Computed values

1. rearranged form of fluorinated β-Ga2O3(010), with terminal F and bridging F, after replacing 4.4 O per nm² by 2 F each, reaction O(surface) + 2 HF(g) → 2 F(surface) + H2O(g), 1.37 nm^2 surface supercell: HSE06//r2SCAN+rVV10 (remark: not checked against measurements; a rebuilt layer, which a real surface needn't reach) mean reaction energy (from zero up to this coverage) -0.78 eV, mean reaction energy (from 2.9 per nm² up to this coverage) -0.65 eV
2. fluorinated wurtzite ZnO(0001) (5.6 bridging F/nm²) after adsorption of 5.5 HF/nm², reaction HF(g) → HF(surface, split or whole), 1.08 nm^2 surface supercell: RPBE//r2SCAN+rVV10 (remark: not checked against measurements; a rebuilt layer, which a real surface needn't reach; the polar slab has an unscreened field) mean reaction energy (from zero up to this coverage) -1.05 eV, mean reaction energy (from 3.7 per nm² up to this coverage) -1.17 eV
3. F-adsorbed Si(100) (θ = 8.5 F/nm², clean starting surface: p(2×2), buckled dimers), reaction HF(g) → F(surface) + 1/2 H2(g), 1.18 nm^2 surface supercell: rev-vdW-DF2//r2SCAN+rVV10 (remark: r2SCAN+rVV10 missed its lab check on metals; a rebuilt layer, which a real surface needn't reach) mean reaction energy (from zero up to this coverage) -1.76 eV
4. rearranged configuration of F-bearing a-HfO2 after F-for-O substitution (3.3 O nm⁻², 2 F per O), reaction O(surface) + 2 HF(g) → 2 F(surface) + H2O(g), 1.20 nm^2 surface supercell: (RPA+rSE)@PBEsol//r2SCAN+rVV10 (remark: not checked against measurements; a rebuilt layer, which a real surface needn't reach; one patch of a glass that a learned potential made; rSE may overbind here; the slab may be too thin) mean reaction energy (from zero up to this coverage) -1.68 eV
5. Cl-adsorbed Cu(111) (θ = 9.1 Cl/nm², initially adsorbate-free surface), reaction Cl(g) → Cl(surface), 0.66 nm^2 surface supercell: RPBE//r2SCAN+rVV10 (remark: r2SCAN+rVV10 missed its lab check) mean reaction energy (from zero up to this coverage) -2.34 eV
6. initially bare amorphous InGaZnO4, after adsorbing 15.5 H per nm², reaction 1/2 H2(g) → H(surface), 1.16 nm² cell: rev-vdW-DF2//r2SCAN+rVV10 (remark: not checked against measurements; a rebuilt layer, which a real surface needn't reach; electrons probably enter the slab's conduction band, so it's sensitive to the cell and method; one patch of a glass that a learned potential made) mean reaction energy (from zero up to this coverage) -0.30 eV, mean reaction energy (from 12.0 per nm² up to this coverage) -0.05 eV
7. surface obtained from bare a-Al2O3 by exchanging 2.7 O per nm² for 2 F apiece, reaction O(surface) + 2 HF(g) → 2 F(surface) + H2O(g), 1.11 nm^2 surface supercell: rev-vdW-DF2//r2SCAN+rVV10 (remark: not checked against measurements; a rebuilt layer, which a real surface needn't reach; one patch of a glass that a learned potential made; the slab may be too thin) mean reaction energy (from zero up to this coverage) -2.37 eV, mean reaction energy (from 0.9 per nm² up to this coverage) -2.10 eV
8. α-quartz SiO2(0001) with 9.7 OH per nm² before adsorption, all in geminal Si(OH)2 pairs, after taking up 1.4 HCl per nm², reaction HCl(g) → HCl(surface, split or whole), 1.44 nm^2 surface supercell: rev-vdW-DF2//r2SCAN+rVV10 (remark: not checked against measurements) mean reaction energy (from zero up to this coverage) -0.29 eV, mean reaction energy (from 0.7 per nm² up to this coverage) -0.30 eV
9. initially bare monoclinic ZrO2(-111), after adsorbing 0.8 HCl per nm², reaction HCl(g) → HCl(surface, split or whole), 1.33 nm² cell: r2SCAN+rVV10 (remark: not checked against measurements) mean reaction energy (from zero up to this coverage) -2.16 eV
10. initially bare AlN(10-10), after adsorbing 9.7 HBr per nm², reaction HBr(g) → HBr(surface, split or whole), 0.93 nm² cell: r2SCAN+rVV10 (remark: not checked against measurements; a rebuilt layer, which a real surface needn't reach) mean reaction energy (from zero up to this coverage) -2.30 eV, mean reaction energy (from 6.5 per nm² up to this coverage) -0.76 eV
11. Cl-adsorbed Al(110) (θ = 13.3 Cl/nm², initially adsorbate-free surface), reaction 1/2 Cl2(g) → Cl(surface), 0.90 nm^2 surface supercell: RPBE//r2SCAN+rVV10 (remark: r2SCAN+rVV10 missed its lab check; a rebuilt layer, which a real surface needn't reach) mean reaction energy (from zero up to this coverage) -1.98 eV, mean reaction energy (from 8.9 per nm² up to this coverage) -1.91 eV
12. Cl-adsorbed W(110) (θ = 1.2 Cl/nm², initially adsorbate-free surface), reaction Cl(g) → Cl(surface), 0.85 nm^2 surface supercell: rev-vdW-DF2//r2SCAN+rVV10 (remark: r2SCAN+rVV10 missed its lab check) mean reaction energy (from zero up to this coverage) -4.24 eV
13. Cl adsorbed on clean NiAl(110), coverage 17.3 nm⁻², reaction HCl(g) → Cl(surface) + 1/2 H2(g), 0.92 nm^2 surface supercell: RPBE//r2SCAN+rVV10 (remark: r2SCAN+rVV10 missed its lab check; a rebuilt layer, which a real surface needn't reach) mean reaction energy (from zero up to this coverage) -0.50 eV
14. β-Si3N4(10-10) with 0.8 HCl/nm² adsorbed on the bare surface, reaction HCl(g) → HCl(surface, split or whole), 1.32 nm^2 surface supercell: RPA@PBEsol//r2SCAN+rVV10 (remark: not checked against measurements; a rebuilt layer, which a real surface needn't reach) mean reaction energy (from zero up to this coverage) -4.06 eV
15. clean (101) surface of anatase TiO2 with 3.4 O nm⁻² exchanged for F at a ratio of 2 F per O, reaction O(surface) + 2 HF(g) → 2 F(surface) + H2O(g), 1.16 nm^2 surface supercell: r2SCAN+rVV10 (remark: not checked against measurements) mean reaction energy (from zero up to this coverage) -1.54 eV, mean reaction energy (from 2.6 per nm² up to this coverage) -1.52 eV
16. initially bare Si0.5Ge0.5(100), with buckled dimers (p(2×2)), after adsorbing 1.6 Br per nm², reaction Br(g) → Br(surface), 1.23 nm^2 surface supercell: HSE06//r2SCAN+rVV10 (remark: r2SCAN+rVV10 missed its lab check on metals; one random arrangement of the alloy) mean reaction energy (from zero up to this coverage) -3.15 eV